DFT results

## an extra Ni atom in porous organosilicate glass (SiCOH) with two methyl groups to three Si, mean over cells' lowest sites
PBEsol on r2SCAN geometries results
remark: not checked against measurements; the glass is a bond-switching model; an electronic state is unsure
acceptor level (0/-) above Ev: 5.33 eV

## protonolysis reaction SiBr(OH)3(g) + H2O(g) → Si(OH)4(g) + HBr(g)
ωB97X-D3(BJ) results
ΔS‡ (298 K, 1 bar, singlet path, vs. separated reactants): -169.5 J/(mol K)
zero-point energy of the singlet transition state relative to the separated reactants: 15.5 kJ mol⁻¹

## ordered Ga0.25Al0.75P (P-43m, cubic), point defect Pt_{Ga}, ordered alloy, under the most favorable growth conditions for the defect, Δμ_Pt = -1.29 eV and Δμ_Ga = -0.5 eV relative to the elemental phases
r2SCAN with HSE06 band edges results
remark: an unsure finite-size correction; not checked against measurements
defect formation energy ΔHD,q (q = -3, EF = EV): 8.69 eV

## beta-Si3N4 (P63/m, hexagonal), C_{Si}-Mg_{Si} pair, most stable geometry for each charge state
DD-r2SCAN results
remark: not checked against measurements
acceptor level (0/-) above Ev: 2.38 eV
dε(0/-1)/dP, referenced to the VBM: 18 meV/GPa
∂(E_CBM − ε(0/-1))/∂P: -4 meV/GPa

## wurtzite AlN (P63mc), Mg on Al's site next to Mg on Al's site, charge 0, spin 1, about Cs symmetry, nucleus: Al with 4 N at 1.87 to 1.91 Å, 2.93 Å from the atom with the most spin
DD-PBE0 on HSE06 geometries results
remark: the isotropic part lacks core polarization
isotropic component of the aluminum-27 hyperfine interaction: -10.9 MHz
²⁷Al anisotropic hyperfine constant b (A∥ = a + 2b): 0.54 MHz

## gas-phase dissociative ionization e⁻ + BMe2(OPh) → BMe(OPh)⁺ + CH3 + 2 e⁻
PBE0-D3(BJ)//ωB97X-D3(BJ) results
remark: not checked against measurements
0 K thermochemical threshold energy: 10.09 eV

## α-cristobalite SiO2(101) slab with 4.9 single Si–OH groups per square nanometer of surface, reaction Sn-O-H* + ZrCl4 → Sn-O-ZrCl3* + HCl (next cycle's ligand exchange; following O-H* + SnCl4 → O-SnCl3* + HCl and then O-SnCl3* + H2O → O-SnCl2(OH)* + HCl and then O-SnCl2(OH)* + H2O → O-SnCl(OH)2* + HCl and then O-SnCl(OH)2* + H2O → O-Sn(OH)3* + HCl; the grafted Sn is bonded to one O and one OH of the surface), in-plane supercell area of 1.63 nm²
RPBE//r2SCAN+rVV10 results
remark: r2SCAN+rVV10 missed its lab check on barriers; a lower path may exist; the starting surface has a lower form
barrier height ΔE‡ referenced to the adsorbed reactant state: 1.01 eV
ETS relative to the separated reactants: 0.55 eV
backward activation energy from the adsorbed product complex: 0.05 eV
overall barrier for reaction and desorption, taken as the largest uphill energy difference from any earlier to any later state: 1.01 eV

## Bi3SbTe6 (R-3m, rhombohedral), point defect K_{i}, atomically ordered alloy, each species in equilibrium with its pure elemental phase
r2SCAN+rVV10 with HSE06 band edges results
remark: a lower state may be missing; not converged with the cell's size; not checked against measurements
formation energy ΔEf with the Fermi level at the center of the bandgap: -0.78 eV
stable charge state q at midgap EF: 1 e

## clean (001)-oriented monoclinic HfO2 surface, O atom (bonded to H and C, and to Hf of the surface; donating an H bond to O) of intact adsorbed iPrOH, adsorbed at a surface density of 0.95 × 10¹⁴ per cm²
HSE06 ΔSCF on r2SCAN+rVV10 geometries results
remark: not checked against measurements; the surface is metastable, as it has a lower form; at best metastable, as a reacted form is lower; a bond of the surface opens
ΔEB(O 1s) relative to O bonded to H and C in the free 2-propanol molecule: 0.39 eV

## a single Sn adatom on bare NiSi(010), in the setting Pnma, whose b is the shortest axis
rev-vdW-DF2 results
remark: the same calculation in r2SCAN+rVV10 missed its lab check on barriers; probably depends on the cell's size; the thin slab distorts; the surface is metastable, as it has a lower form
lowest hopping diffusion barrier: 0.619 eV
second-lowest directional hopping barrier for surface diffusion: 0.673 eV

## amorphous InGaZnO4, H atom (neighbours Zn at 1.62 Å (which has 3 O), In at 1.90 Å (5 O); nearest O at 2.70 and 2.80 Å) at interstitial H (charge -1; as H on metal; nearest metals Zn at 1.6 Å, In at 1.9 Å, Zn at 2.5 Å, Ga at 3.5 Å and Ga at 3.5 Å)
LAK on r2SCAN geometries results
remark: such values missed their lab check, which had only other elements; a learned potential made the glass; usually not the lowest form at this charge
C_Q(²H): 0.084 MHz
EFG asymmetry parameter η: 0.16

## reaction O3* → O2* + O* on Ru(10-15) precovered with 1.2 DMPD per nm², 1.69 nm² cell, dmpd: 2,4-dimethylpentadienyl
harmonic transition-state theory on r2SCAN+rVV10//rev-vdW-DF2 results
remark: the same calculation in rev-vdW-DF2 missed its lab check on clean surfaces' barriers; an adsorbed state may be short-lived; it may split as it lands; no saddle was found on the path
log10 of the forward rate constant in s⁻¹ at 200 °C: 13.0
log10 of the forward rate constant in s⁻¹ at 300 °C: 13.1
log10 of the forward rate constant in s⁻¹ at 400 °C: 13.1
log10 of the reverse reaction rate per site in s⁻¹ at unit coverages and 300 °C: -17.1

## Si-I, As_{Si}-S_{Si} pair, charge 0, Cs but nearly C3v symmetry, atom: the defect's S, with 3 Si as neighbours
r2SCAN results
remark: a nearby empty level may soften the modes too much
ωE (stiffest axis, all other atoms clamped): 298 cm^-1
single-atom vibrational frequency along the axis of intermediate stiffness with all other atoms frozen: 262 cm^-1
ν̃_E (softest axis, all other atoms fixed): 164 cm^-1
highest local vibrational mode (LVM) frequency with only this atom allowed to move (64-site supercell, single-k-point sampling): 296 cm^-1

## indium gallium oxide (amorphous, 1 In per 2 Ga), O atom (bonded to 1 In and 2 Ga; 3.59 Å from the defect) at interstitial H (charge -1; as a hydroxyl; nearest metals Ga at 2.3 Å, Ga at 2.4 Å, Ga at 2.6 Å, Ga at 3.0 Å and In at 3.3 Å)
LAK on r2SCAN geometries results
remark: such values missed their lab check; a learned potential made the glass; metals trap two of the electrons, and in HSE06 such forms are almost never as stable as charge +1
¹⁷O quadrupole coupling constant (C_Q): 5.18 MHz

## W at the coincidence interface of Cu(111) with Ru(0001), one solute atom per 0.72 nm², matched at 13:12 surface cells, rotated by 16.1°, Ru strained by -2.7% and -2.7%
RPBE results
remark: the same calculation in r2SCAN missed its lab check; an idealized interface, with no sites tried inside the Ru; the conductor would break within itself first
Rice-Wang ΔW_sep per solute, solute retained on the cleaved Cu surface (< 0 embrittling): 1.26 eV

## the transition state of the gas-phase oxygen transfer Ir(hfac)(CO)2 + N2O → IrO(hfac)(CO)2 + N2, singlet path, step 2 of 2; hfac: hexafluoroacetylacetonate
ωB97X-D3(BJ) results
imaginary frequency magnitude: 719 cm^-1
Hirshfeld charge of the first reactant fragment: 0.20 e

## A-La2O3, Sr_{La}-H_{i} pair, q = 0
r2SCAN results
remark: such values missed their lab check, which had only other elements
La 3d initial-state CLS (binding-energy scale, perfect-crystal reference) of one atom at a distance of 3.2 Å from the defect centre: 0.12 eV
La 3d initial-state CLS (binding-energy scale, perfect-crystal reference) of one atom at a distance of 3.3 Å from the defect centre: -0.09 eV
La 3d initial-state CLS (binding-energy scale, perfect-crystal reference) of one atom at a distance of 3.4 Å from the defect centre: 0.01 eV
La 3d initial-state CLS (binding-energy scale, perfect-crystal reference) of one atom at a distance of 3.5 Å from the defect centre: 0.07 eV
La 3d initial-state CLS (binding-energy scale, perfect-crystal reference) of one atom at a distance of 3.8 Å from the defect centre: 0.12 eV
La 3d initial-state CLS (binding-energy scale, perfect-crystal reference) of one atom at a distance of 4.6 Å from the defect centre: 0.08 eV

## HfZrO4 (Cmmm), interstitial Co
r2SCAN with HSE06 band edges results
remark: a lower state may be missing; less sure for a partly filled d or f shell; the host's gap may be too narrow
triple donor level (3+/2+) above Ev: 1.99 eV
triple donor level (3+/2+) below Ec: 3.31 eV
double donor level (2+/+) above Ev: 2.86 eV
double donor level (2+/+) below Ec: 2.44 eV
transition level (+/-) above Ev: 4.45 eV
transition level (+/-) below Ec: 0.84 eV

## [TaO(C9H6NO)(OH)3]⁻(aq), octahedral, singlet, ligand bound by 1 phenolic O and 1 ring N; ligand, in any protonation state: 8-hydroxyquinolinate
ωB97M-V/SMD//B3LYP-D4 with 12 explicit outer waters results
total IAO charge on the outer water molecules: -0.27 e

## wurtzite GaN (P63mc), Ca on Ga's site next to interstitial H, in its lowest form at each charge
HSE06 results
remark: not checked against measurements
lowest principal value of the force dipole tensor at defect charge q = +1, Fermi level at the top of the valence band (positive when it dilates the crystal): 14.3 eV
middle eigenvalue of the elastic dipole tensor, charge state +1, EF at the valence band maximum (positive for lattice expansion): 18.6 eV
highest elastic dipole principal value for the defect with charge +1, Fermi level at the top of the valence band (expansion positive): 19.2 eV

## Zr substituting for one Co atom 1.9 Å beneath the (0001) surface of ferromagnetic Co
rev-vdW-DF2 results
remark: this method missed its lab check on pure metals
substitution energy of Zr for Co relative to solid Zr and ferromagnetic bulk Co: 0.20 eV
seg. energy (ref. like site at depth 4.0 Å, negative favors this site): -0.09 eV

## short-circuited Mo(110)/Hf0.5Zr0.5O2(001)/Mo(110) capacitor with a polar Pca2_1 film, 8 cation planes thick, ordered alloy, bcc Mo strained to fit the film, single domain, polarization counted from cubic fluorite, with Si in place of all the outermost cations at its top interface, polarized away from the top interface
r2SCAN+rVV10 results
remark: the same calculation in HSE06 missed its lab check
electron Schottky barrier height with polarization pointing away from the interface: 1.67 eV

## adsorbed O atom on the (111) surface of Rh precovered with 1.3 CF3C(O)CHC(O)CF3 per nm², 1.57 nm² cell, hfac: hexafluoroacetylacetonate
RPBE//rev-vdW-DF2 results
remark: the same calculation in rev-vdW-DF2 missed its lab check on clean surfaces; the clean surface's cell may differ in width
shift in adsorption energy vs. the clean surface (positive if weaker): 0.10 eV

## polar o-Hf0.5Zr0.5O2 co-doped with cation-site La (3.12%) and anion-site H (1.56%), zero stress, one Zr16Hf15LaO63H SQS supercell, coherent switching path through the t-phase
r2SCAN results
remark: the same calculation in r2SCAN+rVV10 missed its lab check; real films switch at far lower fields
Ec (intrinsic, max. path slope, forward): 13.3 MV/cm
intrinsic coercive field from the maximum slope of the switching path, backward: 12.3 MV/cm

## indium gallium oxide (amorphous, 1 In per 5 Ga), O atom (of a hydroxyl; neighbours Ga at 1.91 Å (which has 4 O), Ga at 1.95 Å (5 O); H at 0.992 Å; 0.99 Å from the defect) at interstitial H (charge +1; as a hydroxyl; nearest metals Ga at 2.3 Å, Ga at 2.5 Å, Ga at 2.6 Å, Ga at 2.7 Å and Ga at 2.9 Å), broadening width 1 eV, energies corrected to reproduce the experimental peak in ZnO
LAK with a full core hole on r2SCAN geometries results
remark: such values missed their lab check; a learned potential made the glass
onset energy of the oxygen K-edge NEXAFS spectrum at the 0.25 Mb level: 534.28 eV
O K-edge absorption centroid position in the 528–548 eV window: 539.88 eV
E_peak (O K-edge XAS, peak 1 of 3): 535.8 eV
O K-edge XAS peak position (peak 2 of 3): 538.3 eV
energy of the 3rd of 3 absorption maxima at the oxygen K edge: 541.4 eV

## (111) surface of germanium with one F atop every top-layer Ge atom, etch step Cl2(g) → Cl (on its neighbour Ge) + Cl (on the site's own Ge), with the surface's Ge-Ge (the named bond) parted (the first reaction of Cl2 near the Ge-Ge back bond of (*Ge)2GeF2; once the site has reacted with 1 F2), surface area of 1.25 nm² per cell
HSE06-D3(BJ)//r2SCAN+rVV10 results
remark: not checked against measurements; an adsorbed atom starts beneath the surface
initial-state adsorption energy E_ads (negative values indicate binding): -0.22 eV
reaction energy referenced to the separated reactants: -1.45 eV

## gaseous BMe(acac), name: (acetylacetonato)(methyl)boron
ωB97M-V//ωB97X-D3(BJ) results
remark: not checked against measurements
adiabatic ionization energy: 5.76 eV

## bare Cu(110), ordered monolayer of the thiol C6H6S (R-SH → RS* + ½ H2, R = phenyl), 4.46 molecules per nm², 2 per cell
r2SCAN+rVV10 on rev-vdW-DF2 geometries results
remark: not checked against measurements; without the metal adatoms that real thiolates bind; a thicker slab binds a little more weakly
SAM formation energy per molecule vs the unfunctionalized surface and gas-phase precursor (negative if exothermic): -1.94 eV

## zinc-blende GaAs (F-43m, cubic), N_{As}-H_{i} pair, total magnetization (μB): 1 for q = 0, 0 for q = -1, metastable minimum for q = 0
HSE06 results
remark: such values missed their lab check
energy released on relaxing charge state -1 from the equilibrium geometry of charge state 0 to its own: 0.75 eV

## amorphous multicomponent oxide with In, Ga and Zn cations in a mole ratio of 10:1:1, Ga atom (neighbours O at 1.92, 1.95, 1.99 and 2.00 Å; H at 1.63 Å; nearest metal In at 3.23 Å; 1.63 Å from the defect) at interstitial H (charge -1; as H on metal; nearest metals Ga at 1.6 Å, In at 2.9 Å, In at 3.1 Å, Zn at 3.2 Å and In at 3.3 Å)
LAK ΔSCF on r2SCAN geometries results
remark: not checked against measurements; a learned potential made the glass; the structure isn't a minimum in HSE06; usually not the lowest form at this charge; without the cell's charged background, about 0.2 eV higher per unit of positive charge
Ga 2p core-level binding energy shift relative to the Ga average in the defect-free film: -0.18 eV

## prereaction complex for gas-phase formation of Al(NH2)2F and HF from Al(NH2)F2 and NH3 by protonolysis, calculated as a singlet
ωB97X-D3(BJ) results
r(Al–F) of the scissile bond: 1.68 Å
Mayer bond order (MBO) of the Al–F bond cleaved during the reaction: 1.04
r(H–N) of the scissile bond: 1.02 Å
Mayer bond order (MBO) of the H–N bond cleaved during the reaction: 0.96
Al–N distance (bond formed in the reaction): 2.02 Å
MBO(Al–N) for the bond formed during the reaction: 0.56

## the aqueous reaction H3PO4 + Ta(O)(OH)2(NHTa(O)(OH)2) → Ta(O)(OH)2(OP(O)(OH)2) + Ta(O)(OH)2(NH2), undissociated molecules at 1 mol/L in pure water, no explicit solvent
PBE0-D3(BJ)/SMD//B3LYP-D4 results
remark: checked against only a few measurements
Gibbs free energy of reaction at 25 °C: -49.2 kJ mol⁻¹